Calculated properties

1. Li₃TaNb₂Co₃Al₃ in Imm2, Imm2 configuration, 33% heteroatomic pairs: PBEsol configurational energy relative to the ordered Imm2 structure containing 100% unlike pairs 144.7 meV per atom